Simulation summary

Within r2SCAN+rVV10 with HSE06 band edges, R3m BaTiO3(11-20) on Pnma YScO3(001) is found to have a valence offset (film less substrate) of -0.57 eV and a conduction offset (film less substrate) of -3.21 eV.
Within HSE06 hybrid DFT, zinc tin antimonide (110) [I-42d] grown on copper indium telluride (110) [I-42d] (remark: not checked against measurements) is found to have a valence offset (film less substrate) of 0.40 eV and a conduction offset (film less substrate) of -0.08 eV.
R-3m LaCuO2(11-20) on P63mc CdS(10-10) was studied in r2SCAN+rVV10 with HSE06 band edges, where its valence offset (film less substrate) equals -0.03 eV and its conduction offset (film less substrate) equals 1.60 eV.
Zn3Mo2O9 (001) [P21/m] grown on cadmium selenide (11-20) [P63mc] was studied in r2SCAN+rVV10 with HSE06 band edges, where its valence offset (film less substrate) equals -1.32 eV and its conduction offset (film less substrate) equals 1.63 eV.
beryllium telluride (100) [F-43m] grown on copper indium telluride (001) [I-42d] was studied in r2SCAN+rVV10 with HSE06 band edges, where its valence offset (film less substrate) equals -0.24 eV and its conduction offset (film less substrate) equals 1.31 eV.
zirconium silicate (110) [I41/amd] grown on LiRhO2 (10-14) [R-3m] was studied in r2SCAN+rVV10 with HSE06 band edges, where its valence offset (film less substrate) equals -2.96 eV and its conduction offset (film less substrate) equals 0.14 eV.
gallium antimonide (111)A [F-43m] grown on barium bromide (001) [Pnma] was studied in r2SCAN+rVV10 with HSE06 band edges, where its valence offset (film less substrate) equals 3.18 eV and its conduction offset (film less substrate) equals -1.40 eV.
zinc aluminum telluride (100) [I-4] grown on zinc telluride (100) [F-43m] was studied in r2SCAN+rVV10 with HSE06 band edges, where its valence offset (film less substrate) equals -0.27 eV and its conduction offset (film less substrate) equals -0.11 eV.